compound; symmetry; theory; Re εr at 633 nm wavelength; imaginary part of the relative permittivity at 633 nm
niobium antimonide (NbSb2); I4/mcm, #140; DFT-r2SCAN; 14; 22
Sr2Au2Bi; Immm; r2SCAN+rVV10; 2.4; 19
Sr-Pt-Ag compound Sr5Pt2Ag; I4/mcm, #140; DFT-r2SCAN; -5.3; 11
Ca-Bi compound Ca5Bi; Cmmm, #65; DFT-r2SCAN; -2.6; 11
HfPd3Au2; Cmmm; DFT-r2SCAN; 4.5; 23
Sr-Ag-In compound SrAg6In6; Immm, #71; DFT-r2SCAN; -20; 23
lead tin selenide (Pb2Sn3Se6); C2/m, #12; r2SCAN+rVV10; 18; 12
Ta2Pd9Sn; P4/mmm; DFT-r2SCAN; 8.0; 38